A (110) slab of R-niobia (7.3 Å slab) was studied in GGA-PBEsol, where its EA equals 4.06 eV. Experimentally, Nb2O5 (phase not stated) has an electron affinity of 4.25 eV.

Si₄GeC₃ (P-43m, No. 215) was studied in optB88-vdW (remark: doubtful), where its density of states within about 0.4 eV of the Fermi energy equals 0.099 states/eV per atom.

Within GGA-PBEsol, a (11-20) slab of KTiSe₂ (R3m, No. 160) (5.6 Å slab) is found to have a magnetization M of 0.04 μ_B/atom.

Within LDA, a two-dimensional structure of ZrSSe (P3m1, No. 156) (number of layers: 3) (remark: doubtful) is found to have an EA of 5.47 eV.

Within GGA-PBE, a (111) slab of face-centered cubic cadmium metal (17.7 Å slab) is found to have a vacuum work function of 3.87 eV. In the lab, Cd (P63/mmc) shows a work function of 4.22 eV (polycrystal or average over low-index faces).

The (11-20) surface of Hg3SeTe2 (P3m1) (9.1 Å film) was studied in GGA-PBEsol, where its ⟨dNN⟩ equals 2.687 Å, its extent of the slab's atomic coordinates along the surface normal equals 7.535 Å and its minimum interatomic distance equals 2.593 Å.

Within rev-vdW-DF2, HfPt₃Se₄Te₄ (P3m1, No. 156) is found to have a formation energy from the elements of -0.47 eV/atom.

Ag₆NbVO₈ (C2, No. 5) was studied in r²SCAN (remark: doubtful: it includes the strain energy of another functional's geometry), where its energy of mixing ΔE_mix (reference states: Ag₃VO₄ and Ag₃NbO₄, both in space group C2/c) equals 0.569 meV atom⁻¹.

A neutral H interstitial in Ba2TiNbO6 (P4/mmm) (30-atom cell, from the pure elements) was studied in GGA-PBEsol, where its defect formation enthalpy ΔHf equals 1.37 eV.

ScInGaN3 (P21/m) was studied in GGA-PBE, where its transverse sound velocity vt of the polycrystalline aggregate equals 3.814 km s⁻¹ and its θD^el equals 560.8 K.

A (100) slab of anduoite (ruthenium diarsenide) (8.1 Å slab) was studied in GGA-PBEsol, where its specific surface energy equals 2.27 J/m2.

A neutral Y vacancy in YIn3N4 (Pm-3m) (32-atom cell) was studied in LDA, where its density of states within about 0.4 eV of the Fermi energy equals 0.560 states/eV per atom.

Within GGA-PBE, a (110) slab of ordered Sc₀.₅Al₀.₅N (P4/mmm, No. 123) (8.7 Å slab) is found to have a calculated lowest direct bandgap of 1.427 eV.

half-Heusler HfPdSn (F-43m, No. 216) was studied in r²SCAN, where its calculated widest gap in the density of states around EF equals 0.492 eV and its calculated energy separation between the highest filled and lowest empty states equals 0.492 eV.

A two-dimensional structure of boron nitride was studied in LDA, where its ionization potential (IP) equals 6.08 eV.

SiTiN2 (R-3m) was studied in GGA-PBEsol, where its density of states within about 0.4 eV of the Fermi energy equals 0.206 states/eV per atom.